First-principles data

At the r2SCAN+U level, chromium vanadate (CrVO₄) (space group P2/c, no. 13) shows a calculated least direct gap of 1.19 eV.
At the HSE level, In₇S₁₀ (space group R32, no. 155) shows a calculated least direct gap of 2.72 eV and a calculated band gap with spin-orbit coupling of 2.66 eV.
According to HSE, NaLi₂PdF₈ (space group P2/m, no. 10) has a calculated least direct gap of 3.41 eV.
At the r2SCAN+rVV10 level, AmSn₃I₈ (space group P3m1, no. 156) shows a calculated least direct gap of 0.42 eV and a calculated band gap with spin-orbit coupling of 0.08 eV.
According to r2SCAN+rVV10, CdGa₂Cl₄ (space group Pbam, no. 55) has a calculated least direct gap of 2.92 eV.
According to r²SCAN, EuGd₂BeO₅ (space group P2₁/c, no. 14) has a calculated least direct gap of 0.90 eV.
At the HSE level, TlS2IO8 (space group C2/m) shows a calculated least direct gap of 4.08 eV, a calculated band gap with spin-orbit coupling of 3.93 eV and a calculated least direct gap with spin-orbit coupling of 4.02 eV.
At the HSE level, CsAgHfSe₃ (space group P2₁/m, no. 11) shows a calculated least direct gap of 1.44 eV, a calculated band gap with spin-orbit coupling of 1.35 eV and a calculated least direct gap with spin-orbit coupling of 1.41 eV.
At the r2SCAN+U level, CuNiF₅ (space group Immm, no. 71) shows a calculated least direct gap of 1.48 eV.
At the HSE level, C9H10 (space group P21/c) shows a calculated least direct gap of 4.04 eV and a calculated band gap with spin-orbit coupling of 4.04 eV.
At the HSE level, Ge2OF5 (space group C2/m) shows a calculated least direct gap of 5.76 eV and a calculated band gap with spin-orbit coupling of 5.17 eV.
According to HSE, Li₄Ge₉O₂₀ (space group C2, no. 5) has a calculated least direct gap of 5.13 eV and a calculated band gap with spin-orbit coupling of 5.10 eV.